{"formula": "Ni atom dissolved interstitially in amorphous MgAl2O4", "case": "charge +3, Fermi level at mid-gap, mean over cells' lowest sites", "xc": "HSE06 on r²SCAN geometries", "remark": "not checked against measurements; a learned potential made the glass; charge or spin leaves the guest in some cells", "solution energy (against a free Ni atom) [eV]": 0.01}
{"formula": "Ni atom dissolved interstitially in amorphous Ga2O3", "case": "charge +2, Fermi level at mid-gap, mean over cells' lowest sites", "xc": "DD-PBE0 on r²SCAN geometries", "remark": "not checked against measurements; a learned potential made the glass", "solution energy (against a free Ni atom) [eV]": -5.87}